{"compound": "CaTiIrAl", "space_group": "P4/nmm", "system": "(110) biaxial strain, ε = -1%", "method": "DFT (r2SCAN)", "remark": "doubtful: the average over energy may be far from the value at the Fermi level itself, and can even change the other way", "DOS near EF (about ±0.2 eV) [states/eV per atom]": 0.216}
{"compound": "Ca2TiRh3", "space_group": "R-3m", "method": "AM05", "DOS near EF (about ±0.2 eV) [states/eV per atom]": 0.804}
{"compound": "Ta4CrFe3", "space_group": "I4/mmm", "system": "I4/mmm order with 50% unlike pairs", "method": "MACE-MPA-0 (machine-learned potential)", "Voigt–Reuss–Hill shear modulus [GPa]": 88.22, "E_VRH [GPa]": 235.2, "highest Gamma-point phonon wavenumber of the calculated cell [cm-1]": 283.9, "energy per atom referenced to the P4/mmm atomic arrangement [meV atom⁻¹]": -5.229, "Voigt-Reuss-Hill Poisson ratio ν_VRH": 0.333, "longitudinal sound speed in the polycrystalline material [km s⁻¹]": 5.097}
{"compound": "Nb2RuIrO8", "space_group": "Imm2", "method": "DFT-PBEsol", "volume per atom [Å³/atom]": 11.1}
{"compound": "γ-Au9In4", "system": "(001) biaxial strain, ε = -1.5%", "method": "r²SCAN+SOC", "DOS near EF (about ±0.4 eV) [states/eV per atom]": 0.219}
{"compound": "CoNiSi", "space_group": "Pnma", "system": "pressurized to 15 GPa", "method": "mTASK", "DOS near EF (about ±0.4 eV) [states/eV per atom]": 0.672}
{"compound": "wurtzite ZnO", "space_group": "P63mc", "system": "+1.5% shear strain between [11-20] and [1-100]", "measured": "unstrained ZnO (hexagonal, P63mc): band gap = 3.3 eV", "method": "TPSSh", "calculated minimum direct energy gap [eV]": 1.702}
{"compound": "antimony pentafluoride", "space_group": "I4/m", "method": "HSE06+D3", "calculated band gap Eg [eV]": 6.22}
{"compound": "Hf2InN", "space_group": "P63/mmc", "method": "SevenNet-0 (machine-learned potential)", "formation energy from the elements [eV atom⁻¹]": -1.07}
{"compound": "P4SeO7", "space_group": "P-1", "system": "pressurized to 8 GPa", "method": "HSE06+D3(BJ)", "calculated band gap Eg [eV]": 3.87}
{"compound": "NaLi2Rh3S6", "space_group": "R-3", "system": "ε_[0001] = -0.8%, uniaxial", "method": "mTASK", "harmonic mean of the directional hole effective masses [m₀]": 1.195}
{"compound": "NbSn2SSe5", "space_group": "P3m1", "system": "pressurized to 3 GPa", "method": "r²SCAN+D3(BJ)", "a [angstrom]": 3.651, "unit-cell parameter c [angstrom]": 17.56, "calculated density [g/cc]": 6.203, "mean nearest-neighbor separation [angstrom]": 2.624, "shortest bond length from Nb to its first coordination sphere [angstrom]": 2.620, "distance from Nb to its farthest first-shell neighbor [angstrom]": 2.622}